Computed values

| Compound | Symmetry | Case | Theory | Remark | Result |
|---|---|---|---|---|---|
| GaInO3 II | - | - | DFT (PBEsol) | - | hole mass (harmonic mean over directions) 1.560 m_e |
| chalcopyrite ZnSiAs2 | I-42d, tetragonal | - | DFT (PBEsol) | - | hole mass (harmonic mean over directions) 0.151 m_e |
| WSnO5 | Pmn2_1, orthorhombic | - | DFT (PBE) | - | hole mass (harmonic mean over directions) 2.595 m_e |
| BaSrTi2O6 | R3m | - | DFT (PBEsol) | doubtful | hole mass (harmonic mean over directions) 1.310 m_e |
| Sn2GeSiO8 | C2/m, monoclinic | - | LAK | - | hole mass (harmonic mean over directions) 1.443 m_e |
| TaLaMg2O6 | R-3, rhombohedral | +2% biaxial strain in the (0001) plane, other dimensions held | DFT (PBEsol) | doubtful | hole mass (harmonic mean over directions) 1.415 m_e |
| NaPF4 | Cmcm, orthorhombic | - | DFT (PBEsol) | - | hole mass (harmonic mean over directions) 2.525 m_e |
| InAlSn2O6 | R3 | +1% biaxial strain in the (0001) plane | DFT (PBEsol) | - | hole mass (harmonic mean over directions) 2.175 m_e; energy relative to the unstrained cell 1.886 meV/atom; mean in-plane stress, positive in tension 2.687 GPa |
| SnSiO4 | P6_3mc, hexagonal | on the lattice of SiGeO4 | DFT (PBEsol) | doubtful | hole mass (harmonic mean over directions) 3.168 m_e |
| CuPt-ordered GaInP2 | R3m, rhombohedral | - | r2SCAN meta-GGA | - | hole mass (harmonic mean over directions) 0.209 m_e |
| SeS2 | C2 | at 1 GPa | revPBE+D3(BJ) | doubtful | hole mass (harmonic mean over directions) 0.475 m_e |
| TiMg2GeO6 | R3, rhombohedral | - | DFT (PBE) | - | hole mass (harmonic mean over directions) 1.587 m_e |
| MnIn2F4 | I4/mmm, tetragonal | - | r2SCAN meta-GGA | - | hole mass (harmonic mean over directions) 1.202 m_e; largest spin moment on one atom 4.219 μB |
| Mg7S4Se3 | R3m | - | DFT (PBEsol) | - | hole mass (harmonic mean over directions) 0.749 m_e |
| Ba2NF | P-3m1, trigonal | - | DFT (PBE) | - | hole mass (harmonic mean over directions) 2.342 m_e |
| TiPbSr2O6 | P4mm, tetragonal | - | GLLB-SC | - | hole mass (harmonic mean over directions) 1.905 m_e |